Simulation summary

With PBEsol+SOC, we obtain for monoclinic CoAg3Cu2 (#12) a mean density of states in a window of roughly ±0.2 eV centred on EF of 0.746 states/eV per atom, a highest spin moment of any atom of 1.507 μB and a max. abs. orbital moment on a single atom of 0.159 μB.

With PBEsol, we obtain for Rb2SrSn2Se4 (C2/m) (remark: doubtful) a direction-averaged hole mass mh (harmonic mean) of 0.575 m0.

Calculations on the (010) monoclinic ordered ZnSe0.2Te0.8 surface (#8) (6.4 Å thick) with r²SCAN yield a conduction band minimum below the vacuum level of 3.55 eV.

With r²SCAN, we obtain for the (100) surface of ZrTiSn (I4/mmm) (7.9 Å film) a mean density of states in a window of roughly ±0.2 eV centred on EF of 0.844 states/eV per atom, a degree of spin polarisation around EF of 3.65 % and a highest spin moment of any atom of 1.555 μB.